Computed values

W4SSe7 [P3m1], +1.2% uniaxial strain along [1-100]; TASK; calculated Eg: 0.88 eV
ZnBeSeTe [#156]; PBE; elastic tensor component C13: 26.04 GPa; elastic tensor component C33: 126.7 GPa; elastic tensor component C44: 26.71 GPa; VRH Poisson's ratio: 0.257; longitudinal acoustic velocity (polycrystalline average): 4.439 km/s; transverse acoustic velocity vT in polycrystalline form: 2.539 km/s
Mg₂CdZn₅S₈ [#160]; PBE; me*: 0.18 mₑ
Hg5S3SeTe [R3m]; PBEsol; theoretical density: 7.766 g/cm^3; mean NN distance: 2.592 Å; lattice constant a: 4.283 Å; c lattice constant: 52.72 Å; mean distance d_avg of the 4 nearest atoms from the Hg site: 2.631 Å
Ga₆AsN₅ [#157], (0001) in-plane biaxial strain of +2.4%, no out-of-plane cell relaxation; PBEsol; mean NN distance: 2.019 Å; shortest Ga nearest-neighbour distance: 1.962 Å; maximum first-shell bond length around gallium: 2.094 Å
monoclinic BaBiO₃ [#12], sheared by +6.75% between the [010] and [001] axes; PBEsol; mean NN distance: 2.275 Å; shortest Bi nearest-neighbour distance: 2.106 Å; maximum first-shell bond length around bismuth: 2.332 Å
fluorite-type LuH₂ [#225]; r2SCAN; elastic tensor component C44: 86.87 GPa; VRH Poisson's ratio: 0.209; longitudinal acoustic velocity (polycrystalline average): 4.498 km/s; transverse acoustic velocity vT in polycrystalline form: 2.728 km/s; Debye temperature from elastic constants: 411.6 K; vs experiment: Debye temperature = 361 K
SnWO5 [I4mm], at 20 GPa; PBEsol; dilatation ΔV/V: -21.54 %
LaReFe9Co2 [Imm2]; PBE; mean atomic volume: 13.3 Å3/atom
Ga₂NP [#156]; r2SCAN; mean atomic volume: 15.6 Å3/atom
SrCaNb2O6 [P4/mmm]; PBEsol; bulk modulus B: 191 GPa
Sb2SiWO8 [Pm]; LDA; hole effective mass (harmonic mean over directions): 1.483 mₑ
BaPbRu₂O₆ [#121]; PBE; formation energy per atom: -1.36 eV atom⁻¹
2H-AgGaO₂; HSE06@PBE; calculated lowest direct band-gap energy E_dir: 3.200 eV; vs experiment: AgGaO2 (β, Pna21): band gap = 2.1 eV
WMoO₆ [#4], (001) in-plane biaxial strain of +2.4%, no out-of-plane cell relaxation; PBE; calculated Eg: 1.16 eV
Ga₄AlAsPSb₃ [#8]; PET-MAD-S 1.6+D3(BJ) (machine-learned potential); shear modulus (VRH average): 35.81 GPa; Young's modulus E in the Hill approximation: 89.57 GPa; VRH Poisson's ratio: 0.251; Vickers hardness HV from an empirical formula: 5.408 GPa; longitudinal acoustic velocity (polycrystalline average): 4.598 km/s; transverse acoustic velocity vT in polycrystalline form: 2.653 km/s
Cu2Pt [Immm]; PBEsol; formation energy per atom: -0.12 eV atom⁻¹
TiNbO₄ [#119]; r2SCAN; formation energy per atom: -3.02 eV atom⁻¹
HfSnPtSe₆ [#156]; AM05 (remark: doubtful: it includes the strain energy of another functional's geometry); formation energy per atom: -0.67 eV atom⁻¹
Na₂CuClBr₂ [#156]; PET-OMat-S (machine-learned potential); formation energy per atom: -1.23 eV atom⁻¹
TaWCN [#160]; LDA; formation energy per atom: -0.54 eV atom⁻¹
Sn2ZrTiO6 [Amm2]; r2SCAN; maximum first-shell bond length around tin: 2.560 Å
Zn5S4Te [I-4m2]; Stillinger-Weber (force field); bulk modulus B: 88 GPa
RuCuAl [#216], (111) in-plane biaxial strain of -3%; RPBE; calculated Eg: 0.00 eV
MnZn6 [Cmmm]; MS2; magnetic moment per atom: 0.43 Bohr magnetons per atom
SrAl₂TiO₆ [#155], external pressure of 6 GPa; PBEsol (remark: doubtful); me*: 2.73 mₑ
CoInCu [#156]; optB88-vdW; formation energy per atom: 0.46 eV atom⁻¹
AuCuSn₂ [#164], +2.4% [0001] uniaxial strain; PBEsol (remark: doubtful); average lateral strain: -0.797 %
GeSiO4 [I-4], -1% biaxial strain in the (001) plane; WC; mean atomic volume: 14.4 Å3/atom
AgNi [P3m1]; MACE-MPA-0 (machine-learned potential); formation energy per atom: 0.22 eV atom⁻¹
FePd₂Pt [#47]; AM05; N(E) within ~0.2 eV of EF: 0.968 states/eV per atom; average Fermi velocity: 3.195 10⁵ m/s; spin polarization near EF: -31.10 %; highest spin magnetic moment among all atomic sites: 3.101 μB
AlB2-type HfB₂ [#191]; vdW-DF-cx; min. optical phonon freq. at Γ (imag. as negative): 446.7 cm-1